We ran PBEsol on MgAg2HfSe4 [I-4] and found that its calculated minimum vertical band gap is 2.093 eV.
When As4SeO7 [P-1] (constrained to the P4SeO7 lattice) is calculated with HSE06+D3(BJ), the calculated minimum vertical band gap is 2.992 eV.
When zinc-blende SiGe [F-43m] (-3.6% uniaxial strain along [001]) is calculated with GFN1-xTB (tight binding) (remark: doubtful: the gap is so narrow that the bands may be crossed or inverted), the calculated minimum vertical band gap is 1.787 eV.
We ran MS0 on PtHgF6 [R-3] (+0.8% uniaxial strain along [0001]) and found that its calculated minimum vertical band gap is 2.034 eV.